YTeBr (Pmmn), atomically thin sheet, number of layers: 1
functional: r2SCAN+rVV10
computed energy gap: 1.78 eV

NbWMo4 (100) (Cmm2), 9.5 Å thick
functional: PBEsol
computed energy gap: 0.00 eV

Chevrel-phase SrMo6S8
functional: mBEEF
computed energy gap: 0.00 eV

Pd8In (I4/mmm)
functional: LDA (VWN)
computed energy gap: 0.00 eV

RuRhNi2 (I-4m2)
functional: mTASK
computed energy gap: 0.00 eV

KICl2 (001) (C2/c), 13.0 Å thick
functional: SG4
computed energy gap: 2.44 eV

brownmillerite Ca2Al2O5
functional: PBEsol
computed energy gap: 3.63 eV

A15 Fe (001), 11.6 Å thick
functional: HSE06
computed energy gap: 0.00 eV
experiment: bulk Fe (Im-3m): band gap 0 eV (a metal, no gap)

ZrCu2Zn (Fm-3m)
functional: LDA
computed energy gap: 0.00 eV

Pd7In3 (C2/m), (010) surface, 8.2 Å film
functional: r2SCAN
computed energy gap: 0.00 eV

RhPdZnGa (110) (P4mm), 12.9 Å thick
functional: HSE06
computed energy gap: 0.00 eV

Au6Ag2Zn3 (100) (C2/m), 9.2 Å thick
functional: SG4
computed energy gap: 0.00 eV

Mg3Y3PtSi2 (P-62m), (10-10) surface, 12.4 Å film
functional: HSE06
computed energy gap: 0.00 eV

Sr2ZnO2I2 (I4/mmm), sheet, 1 layer
functional: HISS+SOC
computed energy gap: 3.90 eV

Co6NiPd (Pmm2)
functional: PBEsol+DMFT
computed energy gap: 0.00 eV

TiV2 (110) (I4/mmm), 6.4 Å thick
functional: PBEsol
computed energy gap: 0.00 eV

DyAg2In (110) (Fm-3m), 4.9 Å thick
functional: r2SCAN
computed energy gap: 0.00 eV

CsPdBr3 (010) (C2/m), 21.4 Å thick
functional: r2SCAN
computed energy gap: 1.54 eV

Ta3Nb3Pt2 (10-10) (R32), 8.4 Å thick
functional: HSE06
computed energy gap: 0.00 eV

Ag5Sn, (010) film, about 9 Å thick ({110} on the underlying cubic axes), with In for the outermost Ag
functional: HSE06
computed energy gap: 0.00 eV

RhCo2Al3 (110) (P4/mmm), 4.1 Å thick
functional: r2SCAN
computed energy gap: 0.00 eV

Pd5PtAl2 (I4/mmm)
functional: PBEsol+DMFT
computed energy gap: 0.00 eV

Mn2FePdNi2 (P4mm)
functional: HSE06
computed energy gap: 0.00 eV

IrCu3 (11-20) (R-3m), 6.5 Å thick
functional: HSE06
computed energy gap: 0.00 eV

Pt2Ni8Ga (110) (C2/m), 6.9 Å thick
functional: PBEsol
computed energy gap: 0.00 eV

ScIn2GaN4 (Cm)
functional: HSE06
computed energy gap: 2.12 eV

MnPt5 (C2/m)
functional: OFR2
remark: not the ground state
computed energy gap: 0.00 eV

HfCrRuAl (110) (F-43m), 11.0 Å thick
functional: HSE06
computed energy gap: 0.00 eV

YScPd2 (110) (P4/mmm), 9.5 Å thick
functional: r2SCAN
computed energy gap: 0.00 eV

Nb4W5 (I4/mmm)
functional: HISS
computed energy gap: 0.00 eV

Pt2CuAl (P4/mmm)
functional: PBEsol
computed energy gap: 0.00 eV

MgHfAs2 (R3m), (11-20) surface, 5.7 Å film
functional: optB88-vdW
computed energy gap: 0.00 eV